r²SCAN gives the (10-12) surface of Ca6FeN5 in P63/mcm (ending in Ca over N, Ca, N, Ca and Fe) a tensile surface stress averaged over directions of 0.8 N/m. r²SCAN predicts that the (001) surface plane of Ti<sub>3</sub>RuO<sub>8</sub> in #71 (outermost layer 2 O, subsurface Ti<sub>3</sub>RuO<sub>4</sub>) has a tensile surface stress averaged over directions of 1.6 N/m. r²SCAN gives the (010) surface plane of Ca<sub>2</sub>CoRhSn<sub>4</sub> in #38 (outermost layer Ca<sub>2</sub>CoRhSn<sub>4</sub>, subsurface Ca<sub>2</sub>CoRhSn<sub>4</sub>) a tensile surface stress averaged over directions of 1.5 N/m. r²SCAN predicts that the (110) surface plane of Zr<sub>4</sub>ON in #109 (outermost layer 2 Zr, subsurface ON) has a tensile surface stress averaged over directions of 5.0 N/m. r²SCAN gives the (0001) surface plane of T2-MgAl<sub>2</sub>C<sub>2</sub> (outermost layer Al, subsurface C) a tensile surface stress averaged over directions of 3.7 N/m. r²SCAN gives the (101) surface plane of LuNi<sub>2</sub>Si<sub>2</sub> in #139 (outermost layer a half layer of Lu, subsurface Ni) a tensile surface stress averaged over directions of 0.6 N/m. r²SCAN predicts that the (010) surface plane of Au<sub>3</sub>In in #59 (outermost layer a half layer of Au, subsurface AuIn) has a tensile surface stress averaged over directions of 1.0 N/m. r²SCAN gives the (100) surface plane of VH<sub>2</sub> in #139 (outermost layer VH<sub>2</sub>, subsurface VH<sub>2</sub>) a tensile surface stress averaged over directions of 0.1 N/m. r2SCAN+rVV10 predicts that the (10-1) surface plane of In<sub>3</sub>BiTe in #11 (outermost layer In, subsurface In and Bi) has a tensile surface stress averaged over directions of 0.2 N/m. r2SCAN+U predicts that the (10-14) surface plane of MnSnF<sub>6</sub> in #148 (outermost layer F, subsurface F) has a tensile surface stress averaged over directions of 0.4 N/m. r²SCAN predicts that the (100) surface of TaW in C2/m (ending in TaW over TaW) has a tensile surface stress averaged over directions of 2.3 N/m. r²SCAN predicts that the (01-18) surface plane of CaVO<sub>3</sub> in #167 (outermost layer O, subsurface CaVO) has a tensile surface stress averaged over directions of -0.2 N/m. r²SCAN predicts that the (0001) surface plane of LaRu<sub>3</sub>Si<sub>2</sub> in #191 (outermost layer a half layer of LaSi<sub>2</sub>, subsurface 3 Ru) has a tensile surface stress averaged over directions of 1.4 N/m. r²SCAN predicts that the (100) surface plane of Lu<sub>2</sub>ZnO<sub>4</sub> in #12 (outermost layer O, subsurface O and Lu) has a tensile surface stress averaged over directions of 2.3 N/m. r²SCAN gives the (103) surface of Mg3ZnIn2 in P4/mmm (ending in Mg over In) a tensile surface stress averaged over directions of 1.4 N/m. r²SCAN predicts that the (10-11) surface plane of Sc<sub>2</sub>InSe in #194 (outermost layer a half layer of Se, subsurface In) has a tensile surface stress averaged over directions of 0.2 N/m.